Computed values

compound	system	theory	remark	frozen-atom removal energy (to take neutral HfF far away with every atom frozen) [eV]
fluorinated monoclinic HfO2(001) with 7.6 bridging F per nm², then modified by replacing O with 2 F at 0.9 per nm²	recoil ejection of HfF from the surface, outward normal kick, whole HfF moiety with shared ligands, anchored by 5 Hf-O, 1 Hf-F and 1 F-Hf bonds, Hf 2.23 Å below the highest atom, 1.06 nm² cell, 0 K	PBEsol on r2SCAN geometries	not checked against measurements	21.47